DFT results

L12 TiPt3 was studied in HSE06, where its wavenumber of the lowest-lying optical phonon at the Brillouin zone centre (negative if imaginary) equals 101.7 cm⁻¹. ordered Zr0.5Ti0.5PtSi (P-4m2) (-1.6% isotropic strain within the (100) plane) was studied in r2SCAN, where its wavenumber of the lowest-lying optical phonon at the Brillouin zone centre (negative if imaginary) equals 104.5 cm⁻¹. Within PET-OMat-S (machine-learned potential), Cd1 Cu2 I4 (P-42m) is found to have a wavenumber of the lowest-lying optical phonon at the Brillouin zone centre (negative if imaginary) of 41.48 cm⁻¹. Within LDA, stannite-type Cu2ZnGeSe4 (under uniaxial strain of -1.2% in the [100] direction) is found to have a wavenumber of the lowest-lying optical phonon at the Brillouin zone centre (negative if imaginary) of 60.75 cm⁻¹. Within PBEsol, Ag2 Hg1 Si1 Te4 (Pmn21) is found to have a wavenumber of the lowest-lying optical phonon at the Brillouin zone centre (negative if imaginary) of 19.86 cm⁻¹. Within PBEsol, Cu2 Ge1 S1 Te2 (Imm2) (under uniaxial strain of -1.5% in the [001] direction) is found to have a wavenumber of the lowest-lying optical phonon at the Brillouin zone centre (negative if imaginary) of 50.10 cm⁻¹. Ag1 Cd1 Cu1 S2 Sn1 Te2 (C2) was studied in rev-vdW-DF2, where its wavenumber of the lowest-lying optical phonon at the Brillouin zone centre (negative if imaginary) equals 25.50 cm⁻¹. ordered Mg0.5Cd0.5S0.25Te0.75 (Cm) (-3.6% biaxial strain in (001), no Poisson relaxation) was studied in PBEsol, where its wavenumber of the lowest-lying optical phonon at the Brillouin zone centre (negative if imaginary) equals 21.96 cm⁻¹. Within PBEsol, ScHf2N3 (Immm) is found to have a wavenumber of the lowest-lying optical phonon at the Brillouin zone centre (negative if imaginary) of 139.1 cm⁻¹, a λ_ep of 0.478 and an electronic mean free path ℓ at 300 K of 9.057 nm. As1 Cd2 Cl1 I2 Mg1 (Pm) was studied in HSE06, where its wavenumber of the lowest-lying optical phonon at the Brillouin zone centre (negative if imaginary) equals 27.59 cm⁻¹. Br1 I3 Sn1 (P21) was studied in r²SCAN+D3(BJ), where its wavenumber of the lowest-lying optical phonon at the Brillouin zone centre (negative if imaginary) equals 13.29 cm⁻¹. Within vdW-DF-C09, NaCl-type CdS (under uniaxial strain of +4.5% in the [001] direction) is found to have a wavenumber of the lowest-lying optical phonon at the Brillouin zone centre (negative if imaginary) of 31.85 cm⁻¹. Ti2CSi (Imm2) was studied in PBEsol, where its wavenumber of the lowest-lying optical phonon at the Brillouin zone centre (negative if imaginary) equals 213.5 cm⁻¹. Within PET-OMat-S (machine-learned potential), AgMg2AlO4 (I-42m) is found to have a wavenumber of the lowest-lying optical phonon at the Brillouin zone centre (negative if imaginary) of 83.81 cm⁻¹. Within HSE06+D3(BJ), Sn2O3 (C2/m) (+2% biaxial strain in the (001) plane) is found to have a wavenumber of the lowest-lying optical phonon at the Brillouin zone centre (negative if imaginary) of 68.30 cm⁻¹. chalcostibite CuSbS2 (Pnma) was studied in PBEsol, where its wavenumber of the lowest-lying optical phonon at the Brillouin zone centre (negative if imaginary) equals 30.75 cm⁻¹. Bi4 S3 Sb2 (P-3m1) was studied in rVV10, where its wavenumber of the lowest-lying optical phonon at the Brillouin zone centre (negative if imaginary) equals -53.74 cm⁻¹. MnCuN (P4/nmm) (at 12 GPa) was studied in HSE06 (remark: doubtful: it relaxed to a cell whose proportions differ from the given one's by over 8%), where its wavenumber of the lowest-lying optical phonon at the Brillouin zone centre (negative if imaginary) equals 111.8 cm⁻¹. Ti2InAl (I-4m2) was studied in MACE-MPA-0 (machine-learned potential), where its wavenumber of the lowest-lying optical phonon at the Brillouin zone centre (negative if imaginary) equals 113.0 cm⁻¹. ordered Hf0.5Zr0.5TaSi (I4mm) was studied in PET-OMAD-S (machine-learned potential), where its wavenumber of the lowest-lying optical phonon at the Brillouin zone centre (negative if imaginary) equals 107.5 cm⁻¹. B7PSb6 (I-4m2) was studied in PBEsol, where its wavenumber of the lowest-lying optical phonon at the Brillouin zone centre (negative if imaginary) equals 69.70 cm⁻¹. Ag1 Ta3 (Pm-3n) was studied in HSE12, where its wavenumber of the lowest-lying optical phonon at the Brillouin zone centre (negative if imaginary) equals -233.8 cm⁻¹. ordered Cd0.4Zn0.6O (Cm) (under uniaxial strain of -2.4% in the [100] direction) was studied in HSE06, where its wavenumber of the lowest-lying optical phonon at the Brillouin zone centre (negative if imaginary) equals 59.63 cm⁻¹. Within r2SCAN, Ge2 La2 Nb1 Ti1 (P-4m2) is found to have a wavenumber of the lowest-lying optical phonon at the Brillouin zone centre (negative if imaginary) of 77.99 cm⁻¹.